Computed values

When W₃₀Si₄₅C₂₅ in amorphous form (amorphized by a melt-quench cycle) is calculated with r2SCAN on PBEsol geometries (remark: some light atoms bonded to each other; a learned potential made the glass), the density of states at the Fermi level is 0.31 states/(eV atom). When a free-standing 0.94 nm diameter [100] nanowire of PtAl2 (Fm-3m) (24 atoms per repeat, as Al16Pt8) is calculated with r²SCAN, the density of states at the Fermi level is 0.309 states/(eV atom). When a free-standing (111) nanofilm (thickness 1.18 nm) of Mo (Im3̄m, no. 229) (13 atomic layers thick, top surface covered by an ordered chlorine overlayer at 5.8 atoms nm⁻²) is calculated with r²SCAN, the density of states at the Fermi level (per atom of the conductor) is 0.612 states/(eV atom). We ran r²SCAN on a free-standing [111] NW (diameter 0.74 nm) of Mo₃Al intermetallic (Pm3̄n, no. 223) (24 atoms per unit cell, composition Al₆Mo₁₈) (remark: magnetic here, unlike the bulk, perhaps spuriously; functionals differ widely on its moments; another spin state competes; another spin state is nearly tied, and may conduct very differently) and found that its density of states at the Fermi level is 0.473 states/(eV atom). We ran PBEsol on rescaled r2SCAN geometries on a free-standing 0.87 nm thick (111) film of TiSi2 (Fddd) (with a the shortest axis and c the longest, 14 atomic layers, both faces Si-terminated and cut 0.28 Å above the next Si layer, with 4.4 Cl atoms/nm² adsorbed in an ordered layer on the top face) and found that its density of states at the Fermi level (per atom of the conductor) is 0.467 states/(eV atom). When randomly placed Nb atoms on W sites in W (Im-3m) (25.0 per 100 lattice sites) is calculated with LDA on PBEsol geometries, the density of states at the Fermi level is 0.42 states/(eV atom). We ran PBEsol on rescaled r2SCAN geometries on a free-standing (100) nanofilm (thickness 2.93 nm) of titanium silicide (TiSi) (Pnma, no. 62) (slab of 36 atomic layers cleaved to leave Ti 0.86 Å above the underlying Si plane on each face) and found that its density of states at the Fermi level is 0.353 states/(eV atom). When a free-standing [001] NW (diameter 0.77 nm) of Al₃Hf intermetallic (I4/mmm, no. 139) (D0₂₂ structure, 24 atoms per repeat, Al₁₈Hf₆) is calculated with r²SCAN (remark: partly reconstructed from the ideal cut; magnetic here, unlike the bulk, perhaps spuriously; functionals differ widely on its moments; its moments gain little, and may vanish with more k-points), the density of states at the Fermi level is 0.418 states/(eV atom). When silicon atoms randomly occupying aluminum lattice sites in RuAl intermetallic (Pm3̄m, no. 221) (Al-site fraction 50%, overall site fraction 25.0/100) is calculated with LDA on PBEsol geometries, the density of states at the Fermi level is 0.44 states/(eV atom). When a free-standing (100) nanofilm (thickness 0.74 nm) of nickel silicide (Ni₂Si) (Pnma, no. 62) (atomic layers: 18, termination: Ni on both faces, as-cut spacing to next Ni layer: 0.63 Å) is calculated with RPBE on rescaled r2SCAN geometries, the density of states at the Fermi level is 0.648 states/(eV atom). When a free-standing (112) nanofilm (thickness 1.13 nm) of niobium arsenide (NbAs) (I4₁md, no. 109) (10 atomic layers thick, inequivalent surfaces, Nb-terminated top covered by an ordered oxygen overlayer at 3.2 atoms nm⁻²) is calculated with RPBE on rescaled r2SCAN geometries (remark: functionals differ widely on its moments), the density of states at the Fermi level (per atom of the conductor) is 0.526 states/(eV atom). We ran RPBE on rescaled r2SCAN geometries on a free-standing 0.76 nm diameter [100] nanowire of TaC (Fm-3m) (18 atoms per repeat, as Ta9C9) and found that its density of states at the Fermi level is 0.257 states/(eV atom). When antisite disorder in Sc2Al (P63/mmc) (long-range order parameter 0.76, where 1 is ordered and 0 random) is calculated with GGA-PBEsol, the density of states at the Fermi level is 1.1 states/(eV atom) and the energy above the perfect crystal is 0.073 eV/atom. We ran r²SCAN on a free-standing (101) nanofilm (thickness 2.88 nm) of Al₃Ti intermetallic (I4/mmm, no. 139) (D0_22, 33-layer slab, both surfaces Al-terminated, cleavage plane 0.87 Å above the next Al plane) and found that its density of states at the Fermi level is 0.366 states/(eV atom). When Ni₄₅Al₃₀N₂₅ in amorphous form (melt-quench amorphous model, starting magnetic order ferromagnetic) is calculated with LDA on PBEsol geometries (remark: its elements have begun to separate, so it may depend on the cell's size; a learned potential made the glass), the density of states at the Fermi level is 0.53 states/(eV atom). We ran r²SCAN on a free-standing [21̄1̄0] NW (diameter 0.59 nm) of tantalum silicide (TaSi₂) (P6₂22, no. 180) (9 atoms per unit cell, composition Ta₃Si₆) (remark: partly reconstructed from the ideal cut) and found that its density of states at the Fermi level is 0.156 states/(eV atom). When randomly located nitrogen interstitial defects (N_i) in zirconium silicide (ZrSi₂) (Cmcm, no. 63) (5.9 for every 100 atomic sites of the perfect crystal) is calculated with r2SCAN on PBEsol geometries (remark: the interstitials may not be on their most stable site), the density of states at the Fermi level is 0.24 states/(eV atom). When a free-standing (100) nanofilm (thickness 0.9 nm) of hafnium nitride (HfN) (Fm3̄m, no. 225) (number of atomic layers N = 4) is calculated with PBEsol + non-self-consistent spin-orbit coupling on rescaled r2SCAN geometries, the density of states at the Fermi level is 0.339 states/(eV atom). When antimony atoms randomly occupying aluminum lattice sites in CuAl₂ intermetallic (I4/mcm, no. 140) (Al-site fraction 18%, overall site fraction 11.9/100) is calculated with GGA-PBEsol (remark: not fully relaxed), the density of states at the Fermi level is 0.28 states/(eV atom). We ran r2SCAN on PBEsol geometries on tungsten atoms randomly occupying ruthenium lattice sites in Ru (P6₃/mmc, no. 194) (12.0 for every 100 atomic sites of the perfect crystal) and found that its density of states at the Fermi level is 0.74 states/(eV atom). We ran PBEsol on rescaled r2SCAN geometries on a free-standing (101) nanofilm (thickness 0.36 nm) of Os₂Al₃ intermetallic (I4/mmm, no. 139) (atomic layers: 6, termination: Al on both faces, as-cut spacing to next Al layer: 0.59 Å) and found that its density of states at the Fermi level is 0.461 states/(eV atom). We ran r2SCAN on PBEsol geometries on Ru₆₅Zr₃₅ in amorphous form (amorphized by a melt-quench cycle) (remark: a learned potential made the glass) and found that its density of states at the Fermi level is 0.86 states/(eV atom). When randomly placed Si vacancies in VSi2 (P6222) (12.2 per 100 lattice sites, or 18% of the Si sites, begun with parallel moments) is calculated with r2SCAN on PBEsol geometries (remark: the lattice partly rebuilt itself on relaxing; a cell changed shape, which a film might not allow; this functional tends to overestimate metals' moments), the density of states at the Fermi level is 0.52 states/(eV atom). We ran LDA on PBEsol geometries on indium atoms randomly occupying rhodium lattice sites in Rh (Fm3̄m, no. 225) (12.0 for every 100 atomic sites of the perfect crystal) and found that its density of states at the Fermi level is 1.2 states/(eV atom). When a free-standing (101) nanofilm (thickness 0.36 nm) of Ru₂Al₃ intermetallic (I4/mmm, no. 139) (atomic layers: 6, termination: Al on both faces, as-cut spacing to next Al layer: 0.58 Å) is calculated with RPBE on rescaled r2SCAN geometries (remark: partly reconstructed from the ideal cut), the density of states at the Fermi level is 0.390 states/(eV atom). When a free-standing (110) nanofilm (thickness 2.95 nm) of tungsten silicide (WSi₂) (I4/mmm, no. 139) (number of atomic layers N = 13) is calculated with RPBE on rescaled r2SCAN geometries, the density of states at the Fermi level is 0.277 states/(eV atom). We ran r2SCAN on PBEsol geometries on randomly placed Ru atoms on Ta sites in Ta2N (P-3m1) (3.0 per 100 lattice sites, or 5% of the Ta sites) and found that its density of states at the Fermi level is 0.39 states/(eV atom). When Co₅₀Ta₅₀ in amorphous form (melt-quench amorphous model, starting magnetic order ferromagnetic) is calculated with LDA on PBEsol geometries (remark: a learned potential made the glass), the density of states at the Fermi level is 0.99 states/(eV atom). When zinc atoms randomly occupying tantalum lattice sites in Ta (Im3̄m, no. 229) (12.0 for every 100 atomic sites of the perfect crystal) is calculated with LDA on PBEsol geometries, the density of states at the Fermi level is 1.0 states/(eV atom). When randomly placed Zn atoms on Si sites in NiSi (Pnma) (6.2 per 100 lattice sites, or 12% of the Si sites) is calculated with GGA-PBEsol (remark: a cell changed shape, which a film might not allow), the density of states at the Fermi level is 0.25 states/(eV atom). When a free-standing (101̄0) nanofilm (thickness 1.12 nm) of molybdenum phosphide (MoP) (P6̄m2, no. 187) (8 atomic layers thick, inequivalent surfaces, P-terminated top covered by an ordered oxygen overlayer at 9.7 atoms nm⁻²) is calculated with r²SCAN, the density of states at the Fermi level (per atom of the conductor) is 0.442 states/(eV atom). When gallium atoms randomly occupying aluminum lattice sites in NiAl intermetallic (Pm3̄m, no. 221) (Al-site fraction 12%, overall site fraction 6.1/100) is calculated with r2SCAN on PBEsol geometries, the density of states at the Fermi level is 0.38 states/(eV atom).